DFT-PBEsol gives HfN (space group P63/mmc) a shear modulus of 173 GPa and a Young's modulus of 430 GPa. As measured, HfN (Fm-3m) has a shear modulus of 141 GPa (isotropic average). As measured, HfN (fcc, Fm-3m) has a Young's modulus of 530 GPa.
r2SCAN+U gives K4ZnMnV4O14 (space group P-4) a shear modulus of 18 GPa and a Young's modulus of 47 GPa.
DFT-r2SCAN gives Sc3Se4 (space group Pm-3m) a shear modulus of 52 GPa and a Young's modulus of 128 GPa.
DFT-r2SCAN gives rhombohedral Bi3 Ca1 O6 (space group R-3) a shear modulus of 35 GPa and a Young's modulus of 91 GPa.